Simulation summary

| Crystal | Symmetry | System | Method | Result |
|---|---|---|---|---|
| Cd2GeSiAs3P | P1 | - | DFT-PBEsol | incompressibility 67 GPa |
| cubic NiSn2 | Fm-3m, cubic | - | PBEsol+DMFT | largest long-lived d-shell local moment in the paramagnetic state 0.037 μB; largest instantaneous d-electron local moment 0.956 μB; quasiparticle mass enhancement 1/Z 1.134 |
| triclinic AgSeO4 | P-1, triclinic | - | DFT (r2SCAN) | lowest zone-center optical phonon frequency (negative if imaginary) 59.79 cm⁻¹ |
| Sr2NiCuSb2 | P-6m2 | -2.4% biaxial strain in the (0001) plane | DFT-PBEsol | lowest zone-center optical phonon frequency (negative if imaginary) 63.76 cm⁻¹ |
| monoclinic InGaAlBSb4 | Pm, monoclinic | - | DFT-PBEsol | calculated band-gap energy 0.00 eV |
| hexagonal YAg2Al3 | P6/mmm, hexagonal | - | hybrid DFT (HSE06) | calculated band-gap energy 0.00 eV |
| orthorhombic TaWMo2N4 | Pmm2, orthorhombic | - | DFT (r2SCAN) | density of electronic states g(E) within roughly 0.2 eV on either side of the Fermi level 0.465 states/eV per atom |
| IrIn2 | P4/mmm | - | DFT-PBEsol | lowest zone-center optical phonon frequency (negative if imaginary) 88.76 cm⁻¹; phonon contribution to the basal-plane electrical resistivity at 300 K 11.03 μΩ cm; phonon-limited resistivity along the c axis at 300 K 8.574 μΩ cm; λ 0.226; electron mean free path at 300 K 16.41 nm |
| rhombohedral HfSnPtSe6 | R3, rhombohedral | - | r2SCAN+rVV10 | me* 1.20 m_0 |
| TiVW2N2 | Imm2 | - | PET-OMAD-S (machine-learned potential) | arithmetic mean of the Voigt and Reuss shear moduli 118.4 GPa; Hill-averaged Young's modulus 309.0 GPa; Voigt-Reuss-Hill Poisson ratio ν_VRH 0.304; longitudinal sound speed in the polycrystalline material 5.925 km/s; shear sound speed (polycrystalline) 3.143 km/s; Debye temperature from elastic constants 464.4 K |
| trigonal Sc3In2GaN6 | P3m1, trigonal | - | DFT-PBEsol | calculated direct gap Eg,dir 1.271 eV |
| orthorhombic AgSbS | Pmn21, orthorhombic | fixed CuSbS cell | PET-OMat-S (machine-learned potential) | lowest zone-center optical phonon frequency (negative if imaginary) 12.39 cm⁻¹ |